Co [Fm-3m], Hf on Co's site by RPBE -> site-projected magnetic moment at the solute, μ_solute -0.4 Bohr magnetons, defect-induced magnetic moment change ΔM -4.5 Bohr magnetons